{"formula": "ordered Ge0.4375Si0.5625", "sg": "Pm, No. 6", "xc": "r2SCAN shifted to the HSE06 gap", "theoretical absorption onset relative to the band gap [eV]": 1.44, "direct absorption edge (α = 10 μm⁻¹) [eV]": 2.66, "direct optical absorption coefficient α at λ = 589 nm [per μm]": 0.26, "photovoltaic efficiency limit of a 0.5 μm film from direct optical transitions [%]": 7.3}
{"formula": "Sn2InCs2Br7", "sg": "I4/mmm, No. 139", "xc": "r2SCAN+rVV10 shifted to the HSE06 gap", "theoretical absorption onset relative to the band gap [eV]": 0.00, "direct absorption edge (α = 10 μm⁻¹) [eV]": 2.07, "direct optical absorption coefficient α at λ = 589 nm [per μm]": 11, "photovoltaic efficiency limit of a 0.5 μm film from direct optical transitions [%]": 32.8}